DFT results

H-passivated Si₀.₅Ge₀.₅(100)-2×1 (1 H/dimer atom) at an added O coverage of 3.3 atoms nm⁻², removal of one surface atom as SiO(g), surface unit cell of 1.23 nm²
functional: r²SCAN+rVV10
remark: not checked against measurements; a rebuilt layer, which a real surface needn't reach; an upper bound; one random arrangement of the alloy
E_rem, lowest value among the sites found, any ligands sourced from the surface: 4.31 eV